Simulation summary

Task: estimate the GGA-PBEsol result for Si<sub>4</sub>Ge<sub>3</sub>Sn in Cm (-3% biaxial strain in the (001) plane).
Answer: longest Ge–X distance (X = first-shell neighbor) 2.585 Å and out-of-plane strain ε<sub>⊥</sub> for the (001) orientation 1.848 %

Q: What does GGA-PBEsol give for Sn<sub>2</sub>Ge<sub>2</sub>S<sub>3</sub>Se in Cm (+2% biaxial strain in the (001) plane)?
A: The longest Ge–X distance (X = first-shell neighbor) is 3.202 Å and the out-of-plane strain ε<sub>⊥</sub> for the (001) orientation is -1.284 %.

Task: estimate the r2SCAN meta-GGA result for GeTe2 in Fdd2 (-3% biaxial strain in the (001) plane).
Answer: longest Ge–X distance (X = first-shell neighbor) 2.603 Å and out-of-plane strain ε<sub>⊥</sub> for the (001) orientation 3.821 %

Q: What does HSE06+D3 give for SiGeCl<sub>4</sub> in Pmn2<sub>1</sub> (+3% biaxial strain in the (100) plane)?
A: The longest Ge–X distance (X = first-shell neighbor) is 2.408 Å and the out-of-plane strain ε<sub>⊥</sub> for the (100) orientation is -0.314 %.

Task: estimate the r2SCAN meta-GGA result for PtGe<sub>2</sub> in Pnnm (+2.4% uniaxial strain along [001]).
Answer: longest Ge–X distance (X = first-shell neighbor) 2.539 Å and average Poisson strain -0.624 %

Task: estimate the HSE06 hybrid DFT result for Y2Ge2O7 in C2/m (+2% biaxial strain in the (001) plane).
Answer: longest Ge–X distance (X = first-shell neighbor) 1.753 Å and out-of-plane strain ε<sub>⊥</sub> for the (001) orientation -2.256 %

Q: What does r2SCAN meta-GGA give for Si<sub>4</sub>C<sub>3</sub>Ge in Pmm2 (at 3 GPa)?
A: The longest Ge–X distance (X = first-shell neighbor) is 2.331 Å and the dilatation ΔV/V is -1.716 %.

Q: What does r2SCAN meta-GGA give for GeSi<sub>2</sub> in Imma (at 4 GPa)?
A: The longest Ge–X distance (X = first-shell neighbor) is 2.401 Å and the dilatation ΔV/V is -4.016 %.